formula & space group & system & functional & remark & result \\
\hline
O$_{25}$Ta$_{9}$V & I$\bar{4}$ & - & r2SCAN & - & calculated direct gap E$_{g}$,dir with spin-orbit coupling included 3.14 eV \\
low quartz (O$_{2}$Si) & - & oxygen–silicon divacancy (VO–VSi) & HSE06 & v_O–v_Si(-2) may not be converged & double acceptor level (-/2-) above E$_{v}$ 3.99 eV; double acceptor level (-/2-) below E$_{c}$ 3.80 eV \\